{"compound": "Hf(NEtMe)4 adsorbed on β-Si3N4(0001) with 6.0 OH and 6.0 NH per nm²", "system": "coverage 0.67 per nm², reacted: HfC12H33N4 (with H from the surface, on O)", "method": "r2SCAN+rVV10", "remark": "not checked against measurements; the surface is metastable, as it has a lower form; other products may be lower", "E_ads for reactive adsorption from the gas phase (negative if exothermic) [eV]": -2.03}
{"compound": "In-Zn-O in the amorphous phase (In:Zn at. ratio 1:3)", "system": "O atom (bonded to 2 In and 2 Zn at 1.98 to 2.21 Å), melt-quench model no. 2, without defects", "method": "HSE06 on r2SCAN geometries", "remark": "such values missed their lab check; a learned potential made the glass", "C_Q(¹⁷O) [MHz]": 1.53}
{"compound": "reaction FeBr(CO)(g) + e⁻ → Fe(CO)(g) + Br⁻(g)", "method": "CCSD(T)//ωB97X-D3(BJ)", "remark": "not checked against measurements; a ground state's spin is unsure", "minimum energy thermochemically required for the reaction at 0 K [eV]": 1.11}
{"compound": "gas-phase reaction Sn(iPr-amd)2 → Sn(iPr-amd) + iPr-amd", "system": "iPr-amd: N,N'-diisopropylacetamidinato", "method": "ωB97M-V//PBE0-D3(BJ)", "remark": "not checked against measurements", "bond dissociation enthalpy (BDE) at 298 K [kJ mol⁻¹]": 307.1, "ΔG_rxn at 298 K and 1 bar [kJ mol⁻¹]": 234, "ΔG_rxn at 500 K and 1 bar [kJ mol⁻¹]": 183, "ΔG_rxn at 700 K and 1 bar [kJ mol⁻¹]": 133}
{"compound": "Si28B6P4O75 glass (a borophosphosilicate with Si, B and P in the atomic proportions 14:3:2)", "system": "reaction P=O + H2O → P(OH)-OH of one molecule with one P=O bond, at one 1.45 Å bond picked as typical, with the attacked P bonded to O at 1.45, O at 1.57, O at 1.57 and O at 1.58 Å, and the double bond's O to P at 1.45 Å, the 2nd of 2 such, at the transition state", "method": "r2SCAN+rVV10", "remark": "the glass is a bond-switching model", "Bader charge on P at the site of attack [e]": 3.72, "Bader atomic charge of O in the double bond [e]": -1.41, "partial charge (Bader) on the molecule's O [e]": -1.25, "Bader charge of the transferred hydrogen [e]": 0.64}
{"compound": "NiAl intermetallic", "space_group": "Pm-3m, cubic", "system": "substrate-free layer, 4.05 nm thick, parallel to the (110) plane, [001] transport, 20 ML slab, 300 K", "method": "RPBE on rescaled r2SCAN geometries", "remark": "not checked against measurements", "ballistic-limit G/W (chemical potential shift Δμ = -0.2 eV) [G₀/nm]": 49.6, "ballistic-limit G/W (chemical potential shift Δμ = -0.1 eV) [G₀/nm]": 48.7, "ballistic-limit G/W (chemical potential shift Δμ = +0.1 eV) [G₀/nm]": 46.5, "ballistic-limit G/W (chemical potential shift Δμ = +0.2 eV) [G₀/nm]": 45.4}
{"compound": "amorphous In-Ga-Zn-O (In:Ga:Zn = 3:2:1)", "system": "In atom (bonded to 6 O and 1 H; to 6 O without the defect; 2.00 Å from the defect) at interstitial H (charge -1; as H on metal; nearest metals In at 1.7 Å, In at 2.0 Å, Ga at 2.6 Å, Ga at 2.7 Å and Ga at 3.5 Å)", "method": "r2SCAN meta-GGA", "remark": "such values missed their lab check, which had only other elements; a learned potential made the glass; usually not the lowest form at this charge", "¹¹⁵In nuclear quadrupole coupling constant (C_Q) [MHz]": 165, "asymmetry parameter of the nuclear quadrupole interaction": 0.30}
{"compound": "CuAl2 intermetallic", "space_group": "I4/mcm, tetragonal", "system": "silicon dopant on a copper site, element-rich limits at μi = μi(pure element) or where a vacancy formation energy reaches zero, other compounds neglected", "method": "PBEsol on r2SCAN geometries", "remark": "not checked against measurements", "Si impurity formation energy in the Cu-rich limit, referenced to bulk Si [eV]": 0.70, "Si impurity formation energy in the Al-rich limit, referenced to bulk Si [eV]": 0.18}
{"compound": "In-Ga-O in the amorphous phase (In:Ga at. ratio 1:2)", "system": "O atom (bonded to 1 In and 1 Ga; to 1 In and 2 Ga without the defect; 3.39 Å from the defect) at an O vacancy (charge +2; the missing O was bonded to 1 In and 2 Ga; nearest metals In at 1.9 Å, Ga at 2.0 Å, Ga at 2.1 Å, In at 3.3 Å and In at 3.4 Å)", "method": "HSE06 on r2SCAN geometries", "remark": "such values missed their lab check; a learned potential made the glass; includes a lasting rearrangement of the glass", "C_Q(¹⁷O) [MHz]": 5.69}
{"compound": "regular Ga–O bond near the interface between amorphous InGa3Zn2O8 and amorphous Al2O3 on top of it", "system": "0.9 Å into the amorphous InGa3Zn2O8 from interface 2, total charge 0, reaction: Ga-O + H2O → Ga-OH + H-O", "method": "RPBE", "remark": "one path at one site in one model; not checked against measurements", "reverse reaction barrier [eV]": 0.72}
{"compound": "an isolated pair of neutral H and Ag atoms", "system": "lowest electronic state found, relative to the separate atoms", "method": "scalar-relativistic MP2", "remark": "not checked against measurements", "interaction energy at a separation of 0.6 Å [eV]": 56.22, "interaction energy at a separation of 0.7 Å [eV]": 30.78, "interaction energy at a separation of 0.8 Å [eV]": 16.85, "interaction energy at a separation of 0.9 Å [eV]": 8.834, "interaction energy at a separation of 1 Å [eV]": 4.062, "interaction energy at a separation of 1.1 Å [eV]": 1.191}
{"compound": "amorphous InGaZnO4", "system": "O atom (bonded to 2 In and 2 Ga; 3.74 Å from the defect) at interstitial H (charge +1; as a hydroxyl; nearest metals Zn at 2.2 Å, Zn at 2.4 Å, Zn at 2.7 Å, In at 2.7 Å and In at 2.9 Å)", "method": "LAK on r2SCAN geometries", "remark": "such values missed their lab check; a learned potential made the glass", "C_Q(¹⁷O) [MHz]": -2.12}
{"compound": "a single Ag adatom at a close-packed step of W(110)", "method": "r2SCAN+rVV10", "remark": "this method missed its lab check on barriers; the slab's magnetism may be an artefact", "hopping activation energy on the upper side of the step, on the terrace [eV]": 0.201, "hopping activation energy along the base of the step [eV]": 0.235, "EES (hopping), descent saddle relative to terrace saddle [eV]": 0.248}
{"compound": "amorphous In-Ga-Zn-O (In:Ga:Zn = 4:2:3)", "system": "O atom (bonded to 2 In, 1 Ga and 1 Zn; 3.70 Å from the defect) at interstitial H (charge -1; as a hydroxyl; nearest metals Zn at 2.5 Å, In at 2.5 Å, In at 2.5 Å, In at 2.7 Å and Zn at 2.9 Å)", "method": "LAK on r2SCAN geometries", "remark": "such values missed their lab check; a learned potential made the glass; it may ionize in a larger cell; metals trap two of the electrons, and in HSE06 such forms are almost never as stable as charge +1", "C_Q(¹⁷O) [MHz]": 1.59}
{"compound": "interstitial H in amorphous In-Ga oxide (In:Ga = 3:1)", "system": "mean over 4 sites with 1 In + 1 Ga around the site", "method": "HSE06 hybrid DFT", "remark": "a learned potential made the glass; probably too shallow; leaves out levels buried in the valence band; some of its traps are shallow in r2SCAN, and may ionise in a larger cell", "occupied Kohn-Sham level of H relative to the CBM, charge state -1 [eV]": -1.63}
{"compound": "HF on CsCl-type RuSi(110) terminated by both Ru and Si", "method": "detailed balance with unit sticking on RPBE//rev-vdW-DF2", "remark": "the same calculation in rev-vdW-DF2 missed its lab check on binding energies", "log10 k_des(200 °C) in s⁻¹": 13.1, "log10 k_des(300 °C) in s⁻¹": 13.1, "log10 k_des(400 °C) in s⁻¹": 13.0}
{"compound": "process H2O2 + Si(OH)(PH2)(SiH3)2 → H2O + Si(OH)(PH2)(SiH3)(OSiH3) in the aqueous phase", "system": "purely implicit solvation in pure water, undissociated molecules at 1 M", "method": "r2SCAN-D4/SMD//B3LYP-D4", "remark": "checked against only a few measurements", "ΔG at 25 °C [kJ mol⁻¹]": -512.7}
{"compound": "clean Cu(111) surface", "system": "N atom (bonded to 2 H, and to 2 Cu of the surface) of intact adsorbed NH2, 1.14 nm⁻² coverage", "method": "r2SCAN ΔSCF on r2SCAN+rVV10 geometries", "remark": "not checked against measurements", "N 1s BE shift from N with 3 bonded H neighbors in NH3 vapor (WF of the adsorbate-free surface added) [eV]": -3.15, "N 1s BE shift due to initial-state effects, relative to N with bonds to 3 H in NH3 vapor, with the adsorbate-free surface's WF added [eV]": 1.37, "core-hole screening part of ΔEB(N 1s) relative to N coordinated by 3 H in NH3(g), with the adsorbate-free work function Φ added [eV]": -4.52}
{"compound": "quartz (SiO2)", "space_group": "P3221, trigonal", "system": "sulfur dopant on an oxygen site paired with an oxygen vacancy, spin state with total moment 1 μB for defect charge +1 and 0 μB for defect charge 0, metastable form of the defect at charge 0", "method": "r2SCAN meta-GGA", "remark": "one charge is never the lowest (negative U); such values missed their lab check", "relaxation energy in charge state +1, from the equilibrium geometry of charge state 0 [eV]": 1.38, "electron–phonon coupling strength (Huang–Rhys factor) in charge state +1, from the geometry of charge state 0": 33, "effective mode energy in charge state +1, one-dimensional +1/0 configuration coordinate [meV]": 35, "relaxation energy in charge state 0, from the equilibrium geometry of charge state +1 [eV]": 1.42, "electron–phonon coupling strength (Huang–Rhys factor) in charge state 0, from the geometry of charge state +1": 32, "effective mode energy in charge state 0, one-dimensional +1/0 configuration coordinate [meV]": 37}
{"compound": "Si", "space_group": "Fd-3m, cubic", "system": "Cr interstitial at the perfect 60° dislocation, Burgers vector 1/2⟨110⟩, line along ⟨110⟩, glide plane (111), core structure: glide set, with a 5/7 ring and its core atoms paired along the line, one defect per 15.4 Å of line", "method": "HSE06 on r2SCAN geometries", "remark": "the same calculation in r2SCAN missed its lab check", "Eb to the dislocation (Eb > 0 attractive), EF − E_VBM = 0.23 eV [eV]": 0.66, "Eb to the dislocation (Eb > 0 attractive), EF − E_VBM = 0.73 eV [eV]": 0.66}
{"compound": "amorphous-phase Ru80P20", "system": "spin-unpolarized", "method": "r2SCAN meta-GGA", "remark": "a learned potential made the glass", "mean Bader charge q(P) [e]": -0.18, "mean Bader charge q(Ru) [e]": 0.04}
{"compound": "BH3 adsorbed on Mo(110) precovered with 5.3 Cl per nm²", "system": "1.12 nm² cell", "method": "rev-vdW-DF2", "Bader net charge Q_ads [e]": -0.70, "adsorption-induced work function shift Δφ [eV]": 0.02, "highest unscaled harmonic adsorbate frequency ω_max [cm^-1]": 2071}
{"compound": "removal of NH2 from gaseous RhF2(NH2) to leave RhF2", "method": "CCSD(T)//ωB97X-D3(BJ)", "remark": "not checked against measurements; a ground state's spin is unsure", "bond strength (BDE, 0 K) [eV]": 1.89}
{"compound": "O2 adsorbed on bare wurtzite ZnO(10-10)", "system": "coverage 0.75 per nm², intact", "method": "HSE06-D3//r2SCAN+rVV10", "remark": "not checked against measurements", "adsorption energy E_ads (negative = exothermic) [eV]": -0.14}